DFT results

optB88-vdW//rev-vdW-DF2 run on SiCl3N(C(CH3)(NCH(CH3)2))(CH(CH3)2) adsorbed at the NiSi(111) facet with mixed nickel and silicon termination (remark: the same calculation in rev-vdW-DF2 missed its lab check; a lower, chelated state may have been missed) finished: energy of adsorption (negative = exothermic) = -1.22 eV, E_f vs. CH4(g), NH3(g), SiH4(g), HCl(g) and H2(g) = 2.30 eV
ωB97M-V//r2SCAN+rVV10 run on Si(OEt)4 adsorbed on amorphous InGaZnO4 with 6.9 OH per nm², coverage 0.86 per nm², intact (remark: not checked against measurements; partly dissociated, with a bond stretched by over 18%; one small patch, and a learned potential made the glass; the surface is metastable, as it has a lower form; a bond of the surface opens) finished: adsorption energy, defined as E(adsorbate/surface) − E(surface) − E(free adsorbate) = -1.84 eV
RPBE-D3//r2SCAN+rVV10 run on TiI4-adsorbed hydroxylated m-HfO2 (-111) surface, 2.3 bridging and 2.3 terminal OH groups/nm², molecularly adsorbed at 0.76 per nm² (remark: not checked against measurements; a bond of the surface opens) finished: adsorption energy, defined as E(adsorbate/surface) − E(surface) − E(free adsorbate) = -2.04 eV
HSE06-D3//r2SCAN+rVV10 run on CH4 adsorbed on bare GaAs(110), coverage 0.74 per nm², intact (remark: the same calculation in r2SCAN+rVV10 missed its lab check) finished: adsorption energy, defined as E(adsorbate/surface) − E(surface) − E(free adsorbate) = -0.23 eV
rev-vdW-DF2 run on I2(ads) on IrSi(011) (b < a < c setting) with outermost Si layer (remark: this method missed its lab check; some starts fell apart, so it may be short-lived) finished: energy of adsorption (negative = exothermic) = -1.13 eV, formation energy (reference species: HI(g), H2(g)) = -1.12 eV
optB88-vdW//rev-vdW-DF2 run on Ru(acac)2(CO)2 adsorbed on Ru(0001), acac: acetylacetonate (remark: the same calculation in rev-vdW-DF2 missed its lab check) finished: energy of adsorption (negative = exothermic) = -2.76 eV, energy of formation from Ru(s), CH4(g), H2O(g) and H2(g) = 11.02 eV
rev-vdW-DF2 run on MoOBr3 adsorbate on Mo(110) (remark: this method missed its lab check) finished: energy of adsorption (negative = exothermic) = -5.92 eV, energy of formation from Mo(s), HBr(g), H2O(g) and H2(g) = -6.61 eV
RPBE//rev-vdW-DF2 run on SiO/NbSi2(10-12) (Si-terminated) (remark: the same calculation in rev-vdW-DF2 missed its lab check) finished: energy of adsorption (negative = exothermic) = -2.11 eV, reaction energy to form it from the gases H2O, SiH4 and H2 = -0.76 eV
RPBE-D3//r2SCAN+rVV10 run on HfI4 adsorbed on dehydrated a-SiO2 with strained, exposed Si sites and a free OH density of 1.4 nm⁻², molecularly adsorbed at 0.69 per nm² (remark: the same calculation in r2SCAN+rVV10 missed its lab check; one small patch, and a learned potential made the glass; the surface is metastable, as it has a lower form; at best metastable, as a reacted form is lower in r2SCAN+rVV10) finished: adsorption energy, defined as E(adsorbate/surface) − E(surface) − E(free adsorbate) = -0.93 eV
rev-vdW-DF2//r2SCAN+rVV10 run on AlMe2Cl adsorbed on bare bixbyite In2O3(111), coverage 0.56 per nm², intact (remark: not checked against measurements; counts from the monomer, though the vapour can be largely dimers) finished: adsorption energy, defined as E(adsorbate/surface) − E(surface) − E(free adsorbate) = -2.68 eV
RPBE-D3//r2SCAN+rVV10 run on Cr(CO)6 adsorbed on hydroxylated anatase TiO2(001), with 4.7 terminal OH per nm², coverage 0.78 per nm², intact (remark: not checked against measurements; the real surface's reconstruction is left out) finished: adsorption energy, defined as E(adsorbate/surface) − E(surface) − E(free adsorbate) = -0.55 eV
r2SCAN+rVV10//rev-vdW-DF2 run on SiH4* on Ir(111) at an acac precoverage of 1.9 nm⁻², 1.61 nm² cell, acac: acetylacetonate (remark: the same calculation in rev-vdW-DF2 missed its lab check on clean surfaces; an adsorbed state may be short-lived; it may split as it lands) finished: energy of adsorption (negative = exothermic) = -0.22 eV
rev-vdW-DF2//r2SCAN+rVV10 run on W(CO)6(ads) on bare β-phase Ga2O3(010), molecularly adsorbed at 0.73 per nm² (remark: not checked against measurements; the surface is metastable, as it has a lower form) finished: adsorption energy, defined as E(adsorbate/surface) − E(surface) − E(free adsorbate) = -1.16 eV
rev-vdW-DF2 run on Co(MeCp)2 adsorbed on bare Cu(111), coverage 1.14 per nm², intact (remark: the same calculation in r2SCAN+rVV10 missed its lab check) finished: adsorption energy, defined as E(adsorbate/surface) − E(surface) − E(free adsorbate) = -1.23 eV
HSE06-D3//r2SCAN+rVV10 run on C2H6/H:4H-SiC(0001), with each top-layer Si bonded to a single H, molecularly adsorbed at 1.02 per nm² (remark: not checked against measurements) finished: adsorption energy, defined as E(adsorbate/surface) − E(surface) − E(free adsorbate) = -0.20 eV
HSE06-D3//r2SCAN+rVV10 run on HNMe2 adsorbed on bare α-Al2O3(0001), coverage 0.73 per nm², intact finished: adsorption energy, defined as E(adsorbate/surface) − E(surface) − E(free adsorbate) = -2.25 eV